Q: What does HSE06+D3(BJ) give for MnS6Ta2 (C2/m, No. 12)?
A: The net magnetic moment μ is 0.12 μB per atom.